DFT results

Crystal & System & Functional & Bi–N distance (center to ligand) [Å] & θ(N–Bi–N) [degrees] \\
\hline
gaseous Bi(NH2)3 & name: triamidobismuth & ωB97X-D3(BJ) & 2.121 & 91 \\